Calculated properties

- Cs4LiFeBr8 [P4/mmm], +3% biaxial strain in the (001) plane: DFT (PBEsol) largest local spin magnetic moment μ_spin 2.552 μ_B, energy relative to the unstrained structure 2.785 meV/atom, half-trace of the in-plane stress tensor (compression negative) 0.371 GPa
- SrCaSn2O6 (strontium calcium tin oxide) [P4/mmm, No. 123]: DFT (PBE) formation energy per atom -2.1 eV per atom
- NaCuH2S2 [Pccm, No. 49]: hybrid DFT (HSE06) calculated energy gap 3.0 eV
- intermetallic Hf2W [Cmmm, No. 65]: DFT (PBE) (remark: doubtful: it includes the strain energy of another functional's geometry) formation energy per atom 0.2 eV per atom
- LaYO3 [P3m1], +2.4% biaxial strain in the (0001) plane, other dimensions held: DFT (PBE) (remark: doubtful) n_e − n_o -0.035
- intermetallic Li2Al [Cmcm, No. 63]: DFT (PBE) calculated energy gap 0.0 eV
- ZrTi2N3 (zirconium titanium nitride) [Immm, No. 71]: DFT (PBEsol) formation energy per atom -1.9 eV per atom
- Si2P2O [Cmc21, No. 36], +2% equibiaxial strain in (001): DFT (PBE) conduction-band effective mass 0.49 m0
- Mn2Nb4Si3Ge2 [Ibam]: DFT (PBE) a-axis lattice constant 8.014 angstrom, unit-cell parameter b 16.32 angstrom, length of lattice vector c 5.050 angstrom
- 2H-aluminum monophosphide: PBE0@PBE calculated energy gap 3.3 eV; vs experimental value: AlP (zincblende, F-43m): band gap 2.41 eV (300 K, indirect)
- Sc4InAl3N8 (scandium indium aluminum nitride) [C2/m, No. 12]: DFT (PBE) a-axis lattice constant 13.68 angstrom, unit-cell parameter b 3.078 angstrom, length of lattice vector c 10.30 angstrom, mass density 4.780 g/cm³, mean nearest-neighbour (NN) spacing 2.129 angstrom, ∠(a, c) of the conventional cell 128.6 degrees
- TiCrRu2N2 [P4mm]: DFT (LDA) mass density 8.597 g/cm³, mean nearest-neighbour (NN) spacing 1.967 angstrom, a-axis lattice constant 2.968 angstrom, length of lattice vector c 7.239 angstrom, average distance from the Cr site to its first coordination shell 1.819 angstrom
- BST 50/50 [Amm2, No. 38], (001)-plane biaxial strain: +2.4%, cell clamped out of plane: DFT (r2SCAN) lowest optical-branch frequency at the BZ center (negative for an imaginary mode) -202.8 cm-1
- AlB2-type hafnium diboride [P6/mmm, No. 191]: PW91 lowest optical-branch frequency at the BZ center (negative for an imaginary mode) 434.2 cm-1
- HfCo3 [R-3m]: DFT (PBEsol) DOS within ~0.4 eV of E_F 1.347 states/eV per atom, DOS spin polarization near E_F -57.94 %, largest local spin magnetic moment μ_spin 1.072 μ_B
- ordered Na0.25Rb0.75H [Pmmm, No. 47], Pmm2 ordering: HSE06@PBE calculated energy gap 3.3 eV
- TiBrCl [Imma]: LDA+U largest local spin magnetic moment μ_spin 1.649 μ_B
- ZnB2CSi [Pmn21, No. 31], uniaxial strain ε = -1.2% along [100]: DFT (PBEsol) a-axis lattice constant 2.845 angstrom, unit-cell parameter b 10.93 angstrom, length of lattice vector c 3.958 angstrom, mass density 3.429 g/cm³, mean nearest-neighbour (NN) spacing 1.841 angstrom, distance from silicon to the closest atom in its first coordination shell 2.065 angstrom
- Ga4Al2N3P3 [P3m1, No. 156], pressure: 6 GPa: DFT (PBEsol) volume per atom 15 A^3/atom
- HfVO4 [P21/c]: DFT (r2SCAN) DOS spin polarization near E_F 99.66 %, largest local spin magnetic moment μ_spin 1.020 μ_B
- ZrSSe, 2D sheet, +0.5% in-plane biaxial strain: SevenNet-l3i5+D3(BJ) (machine-learned potential) (remark: without LO-TO splitting) maximum zone-center phonon frequency (no LO-TO splitting) 339 cm-1
- spinel trihafnium tetranitride: DFT (LDA) (remark: doubtful) harmonic mean of the directional hole effective masses 0.633 m0
- Mg2Zn3S4Se [R3m]: PET-OMAD-S (machine-learned potential) (remark: without LO-TO splitting) maximum zone-center phonon frequency (no LO-TO splitting) 384 cm-1
- MgGeSn4O6 [P4mm], at 3 GPa: rev-vdW-DF2 volume per atom 16 A^3/atom